Simulation summary

Task: estimate the r2SCAN meta-GGA result for tantalum niobium nitride (TaNbN) (space group Cm).
Answer: shortest Ta–neighbor distance in the first coordination shell 2.140 angstrom and d_max from Ta to its first coordination shell 2.160 angstrom

Task: estimate the r2SCAN+D3(BJ) result for TaMo2S3Se3 (space group Cm).
Answer: shortest Ta–neighbor distance in the first coordination shell 2.431 angstrom and d_max from Ta to its first coordination shell 2.571 angstrom

Task: estimate the r2SCAN meta-GGA result for tantalum niobium oxide (TaNbO5) (space group Pm).
Answer: shortest Ta–neighbor distance in the first coordination shell 1.929 angstrom and d_max from Ta to its first coordination shell 2.175 angstrom